Calculated properties

* Pa3Hg (space group P4/mmm): DFT (r2SCAN) mean Bader charge (Pa) 0.35 e, mean Bader charge (Hg) -1.06 e
* K3NpP2O8 (space group #11): r²SCAN+U mean Bader charge (K) 0.87 e, mean Bader charge (Np) 2.28 e, mean Bader charge (P) 3.85 e, mean Bader charge (O) -1.57 e